| Formula | Symmetry | Theory | Remark | Result |
|---|---|---|---|---|
| tetragonal Ba1 F1 Mg1 Sb1 | P4/nmm, No. 129 | r2SCAN | - | calculated band gap E_g 1.6 eV |
| trigonal Mg1 Sn1 Te2 | P3m1, No. 156 | PBE0-1/3 | doubtful | calculated direct gap E_g,dir 0.967 eV |
| tetragonal Al1 C1 Ti2 Y1 | P4/mmm, No. 123 | PET-OMAD-S (machine-learned potential) | - | volume 17 Å³ per atom |
| rhombohedral Sc2 Se3 | R-3m, No. 166 | rev-vdW-DF2 | - | ΔH_f -1.7 eV atom⁻¹ |